DFT results

Crystal  Symmetry  Functional  Anisotropy field in PBE [T]  Magnetic hardness κ in PBE  Bound on the energy product in PBE [kJ/m³]  Magnetisation μ0M in PBE [T]
Fe3Rh  P4/mmm, tetragonal  GGA-PBE  0.9  0.46  877  2.12
low-temperature phase MnBi  -  GGA-PBE  -6.2  0.00  0  0.87